Calculated properties

gas-phase dissociative ionization e⁻ + GaMe3(NCMe) → GaMe2(NCMe) + CH3⁺ + 2 e⁻, NCMe: acetonitrile
functional: PBE0-D3(BJ)//ωB97X-D3(BJ)
remark: not checked against measurements
0 K thermochemical threshold energy: 13.17 eV

bond scission of adsorbed OOH that gives OH* and O* on ruthenium (0001)
functional: RPBE//rev-vdW-DF2
remark: not checked against measurements; a bond is so stretched that an adsorbate may be little more than its pieces
reaction energy E<sub>rxn</sub>, non-interacting separate adsorbates: -3.40 eV

2H-AlN, H interstitial neighboring B replacing Al, charge +1, Cs symmetry, local vibrational mode: the 2nd highest of 3
functional: HSE06 at r2SCAN's lattice
harmonic frequency ω: 996 cm-1

amorphous HfO2 with 6.7 OH per nm², reaction [C6H5S]* + HfCp(NMe2)3 → NMe2* + [C6H5S]Hf(C5H5)(NMe2)2 (HfCp(NMe2)3 = (cyclopentadienyl)tris(dimethylamido)hafnium) at a full inhibitor layer of benzenethiol (bound by PhSH + OH* → C6H5S* + H2O; 4.2 per nm²), less one molecule per cell,, 1.19 nm² cell
functional: optB88-vdW//r2SCAN+rVV10
remark: not checked against measurements; one patch of a glass that a learned potential made
reaction energy with the products still adsorbed, referenced to the separated reactants: -0.87 eV
energy of the separated products relative to the separated reactants: 0.00 eV

the aqueous oxidation of the Si-Sb bond of SiH2(OH)-SbH2 (a cluster model of antimony-doped silicon) by H2O2, 3 further explicit waters, etchant at 1 mol/L, multistep oxidation
functional: ωB97M-V/SMD//B3LYP-D4
remark: this method missed its lab check; the change with temperature is unreliable
Gibbs energy of activation at 80 °C taken as the largest increase from the reactants or any preceding minimum: 96.0 kJ mol⁻¹
log10(k<sub>Eyring</sub>/s⁻¹) per bond at 80 °C with 1 mol/L etchant: -1.3

Sb-doped Si<sub>3</sub>Ge (P-4m2, 2.08% of Si sites substituted, 7.5×10²⁰ cm⁻³), ordered alloy, periodic array of neutral dopants, site beside 2 Si and 2 Ge, at the undoped r2SCAN lattice, site symmetry mm2, no spin-orbit coupling
functional: LAK on r2SCAN geometries
remark: not checked against measurements; another form is close in energy, and other methods may prefer it
Fermi level position above the conduction band edge of the undoped host in the rigid-band approximation (RBA) at the same electron count: 0.365 eV
D(E<sub>F</sub>) for rigid bands of the pure host at matched electron density: 4.4e+21 per eV per cm³

low-density amorphous structure of InGaZnO<sub>4</sub> at 5.53 grams per cubic centimetre, Ga atom (bonded to 5 O; 3.78 Å from the defect) at interstitial H (charge -1; as H on metal; nearest metals Ga at 1.6 Å, Zn at 2.0 Å, Ga at 2.6 Å, Zn at 3.1 Å and In at 3.2 Å)
functional: LAK on r2SCAN geometries
remark: such values missed their lab check; a learned potential made the glass; usually not the lowest form at this charge
C_Q (e²qQ/h) of ⁷¹Ga: 9.7 MHz

4H-CSi, O replacing C, 4H, hexagonal C site, charge state +2
functional: r2SCAN + T-matrix
remark: not checked against measurements; the defect's scattering is probably a little low; a weak resonance can come from the cell's size
frequency of resonant phonon scattering: 5.6 THz

a free-standing (001) film of 6 cation layers cut from antipolar orthorhombic (Pbca) ZrO2, indexed on a 10.1 × 5.3 × 5.1 Å cell, with 5 H2O taken up on each face per 53 Å² cell
functional: r2SCAN+rVV10
remark: not checked against measurements; some molecules are loosely bound and turn easily; sensitive to the arrangement of H
average bond length in cation layer 1 from the surface with the higher vacuum level: 2.147 Å
average bond length in cation layer 2 from the surface with the higher vacuum level: 2.150 Å
average bond length in cation layer 3 from the surface with the higher vacuum level: 2.150 Å
average bond length in cation layer 4 from the surface with the higher vacuum level: 2.151 Å
average bond length in cation layer 5 from the surface with the higher vacuum level: 2.151 Å
average bond length in cation layer 6 from the surface with the higher vacuum level: 2.144 Å

F-decorated O vacancy near the interface of amorphous HfO<sub>2</sub> on amorphous InGaZn<sub>4</sub>O<sub>7</sub>, 0.9 Å into the a-InGaZn<sub>4</sub>O<sub>7</sub> from interface 2
functional: DFT (r2SCAN)
remark: one site in one model; a nearby site is lower; a lower state of another sort isn't counted; a lower structure may be missing; not checked against measurements
E<sub>b</sub>(F) referenced to F interstitial 6.1 Å inside a-InGaZn<sub>4</sub>O<sub>7</sub>, bound > 0, E<sub>F</sub> = E<sub>V</sub> of a-InGaZn<sub>4</sub>O<sub>7</sub>: 3.18 eV

gas-phase reaction PbEt2 → PbEt + Et
functional: CCSD(T)//PBE0-D3(BJ)
bond dissociation enthalpy at 298 K: 165.2 kJ mol⁻¹

ordered GeSe<sub>0.75</sub>S<sub>0.25</sub> (space group P-1, no. 2), Cr interstitial, alloy with an ordered atomic arrangement
functional: hybrid DFT (HSE06)
remark: a lower state may be missing; a further charge may be stable; this method missed its lab check
upper limit of the stable charge-state range: 2 e
q<sub>min</sub> (lowest stable charge state): 0.00 e

the reaction CH3C(O)O* + O* → CH2C(O)O* + OH* on Mo(111)
functional: rev-vdW-DF2
remark: this method missed its lab check
E<sub>act</sub> vs. separately adsorbed reactants: 0.66 eV

α-cristobalite SiO<sub>2</sub>(101) surface with 4.9 single silanol groups per nm², N atom (in C8H21HfN2; bonded to 2 C and Hf; one of 2 alike) of the adsorbed product of the step O-Hf(NEt2)3* → O-HfH(NEt2)2* + EtN=CHMe (earlier: Hf(NEt2)4 binds at O-H and loses NEt2 as HNEt2), 0.61 nm⁻² coverage
functional: PBEsol ΔSCF on r2SCAN+rVV10 geometries
remark: its lab check passed, but had no case like this; the product may have lower forms
N 1s core-level binding energy (CLBE, from the surface's pre-adsorption vacuum level, aligned to one measured peak): 402.85 eV

gaseous ZnMe(NEt2)⁻, doublet, anion of: (diethylamido)(methyl)zinc
functional: ωB97X-D3(BJ)
remark: the ion is at best metastable
Zn–C distance (center to ligand): 2.036 Å
Zn–N distance: 1.949 Å
∠C–Zn–N: 119 deg

gas-phase dissociation Ta(NtBu)(NH2)3⁻ → Ta(NH2)3 + NtBu⁻
functional: ωB97M-V//ωB97X-D3(BJ)
remark: not checked against measurements; the ion is at best metastable
energy of dissociation at 0 K: 5.43 eV

the aqueous cleavage of the Si-H bond of Si(OH)F2-H by HF2⁻, 3 further explicit waters, etchant at 1 mol/L, associative path
functional: DLPNO-CCSD(T)/CBS//B3LYP-D4 plus ωB97M-V/SMD solvation
remark: this method missed its lab check; the change with temperature is unreliable
log10(k<sub>Eyring</sub>/s⁻¹) per bond at 80 °C with 1 mol/L etchant: 3.6

the gas-phase dissociative electron attachment e⁻ + AuS → Au + S⁻
functional: PBE0-D3(BJ)//ωB97X-D3(BJ)
remark: not checked against measurements; includes a large, rough spin-orbit shift
0 K thermochemical threshold energy: 0.68 eV

Al3Zr (space group I4/mmm), Cl on Al's site, the 4e Al site, D023 structure
functional: LAK + defect scattering theory
remark: not checked against measurements
direction-averaged residual resistivity per atomic percent in the dilute limit: 23.5 μΩ cm per at.%

β-N<sub>4</sub>Si<sub>3</sub> (space group P6<sub>3</sub>/m, no. 176), As replacing N, on N bonded to 3 Si at 1.73 Å on average, magnetization 0 μB per cell at charge +2 and 1 μB per cell at charge +1
functional: DFT (r2SCAN)
remark: one charge is never the lowest (negative U); from an extrapolated curve; such barriers missed their lab check, and real ones can be far lower
classical e⁻ capture barrier (CCD curve crossing, q<sub>initial</sub> = +2): 1.71 eV

reaction of the OH⁻ anion with Hf(OH)<sub>2</sub>F–OHf(OH)<sub>3</sub> (model compound for HfO<sub>2</sub>) that cleaves the Hf–O linkage in water, 1 M etchant, +3 explicit H2O, hydrolytic cleavage
functional: ωB97M-V/C-PCM//B3LYP-D4
remark: this method missed its lab check; the metal has fewer neighbors than in many solids, so may react far more easily than its film; the metal may hold too few waters; ωB97M-V's barriers on metals are below measured ones; forms with a further bridge, which can be much lower, were left out
Gibbs energy of activation at 25 °C taken as the largest increase from the reactants or any preceding minimum: 62.9 kJ mol⁻¹
log10(k<sub>Eyring</sub>/s⁻¹) per bond at 25 °C with 1 mol/L etchant: 1.8

rupture of the Si–N linkage of Si(NH<sub>2</sub>)<sub>2</sub>(OH)-NHSiH<sub>3</sub>, a molecular model of silicon nitride, by HF together with H<sub>3</sub>PO<sub>4</sub> in aqueous medium, associative mechanism, not the lowest pathway located, 3 additional explicit waters, preformed etchant complex at 1 mol/L
functional: ωB97M-V/SMD//B3LYP-D4
remark: this method missed its lab check; ωB97M-V's Si-N barriers are far below those from measured etch rates
Gibbs energy of activation at 25 °C taken as the largest increase from the reactants or any preceding minimum: 65.2 kJ mol⁻¹

the gas-phase dissociative ionization e⁻ + InCl2(NEtMe) → InCl(NEtMe) + Cl⁺ + 2 e⁻
functional: PBE0-D3(BJ)//ωB97X-D3(BJ)
remark: not checked against measurements
0 K thermochemical threshold energy: 16.57 eV

amorphous In-Ga-Zn oxide (In:Ga:Zn = 5:1:6), O atom (bonded to 2 In and 2 Zn; 2.91 Å from the defect) at an O vacancy holding two H (charge 0; as two H on metals; the missing O was bonded to 3 In; nearest metals In at 2.0 Å, In at 2.4 Å, In at 2.5 Å, In at 2.6 Å and In at 3.1 Å)
functional: LAK on r2SCAN geometries
remark: such values missed their lab check; a learned potential made the glass; includes a lasting rearrangement of the glass
¹⁷O NMR quadrupolar coupling parameter C_Q: 1.15 MHz